Computed values

PdScSn (P6̄2c) by r2SCAN meta-GGA -> net magnetic moment 0.00 μB/atom